| Compound | Symmetry | System | Method | Result |
|---|---|---|---|---|
| hexagonal Sn2CoLa6 | P-62m | -0.75% biaxial strain in the (0001) plane | DFT-r2SCAN | density of states within about 0.2 eV of the Fermi level 1.254 states/eV per atom; energy relative to the unstrained cell 0.819 meV/atom; mean in-plane stress, positive in tension -0.555 GPa |
| tetragonal Al4Ni5W | P4/mmm | on the lattice of WIr5Al4 | DFT-PBEsol | density of states within about 0.2 eV of the Fermi level 0.669 states/eV per atom |
| monoclinic Ir4RuFe | P2/m | - | DFT-r2SCAN | density of states within about 0.2 eV of the Fermi level 0.969 states/eV per atom; spin polarisation near the Fermi level 15.79 %; largest spin moment on one atom 3.081 μB |
| CoNi2Ge | P4/mmm | on the lattice of CoNi2Sn | optB88-vdW+SOC | density of states within about 0.2 eV of the Fermi level 0.928 states/eV per atom; largest spin moment on one atom 0.795 μB; largest orbital moment on one atom, in size 0.077 μB |